Computed values

monoclinic MnFeCo2 [P2/m, no. 10], (010) in-plane biaxial strain of +2.4% / GGA-PBEsol (remark: doubtful) / electronic density of states near the Fermi level (within about 0.2 eV): 1.151 states/eV per atom
rhombohedral RuIr [R-3m, no. 166] / SCAN / electronic density of states near the Fermi level (within about 0.2 eV): 0.826 states/eV per atom / average electron speed at the Fermi level: 7.394 10⁵ m/s
orthorhombic Hf2TiNbN4 [Cmmm, no. 65] / revTPSS / electronic density of states near the Fermi level (within about 0.2 eV): 0.396 states/eV per atom
tetragonal ordered Hf0.5Zr0.5C [P4/mmm, no. 123], -1.5% uniaxial strain parallel to [100] / GGA-PBE / electronic density of states near the Fermi level (within about 0.2 eV): 0.137 states/eV per atom / E_strained − E_unstrained: 3.786 meV atom⁻¹ / uniaxial stress (tension positive): -6.342 GPa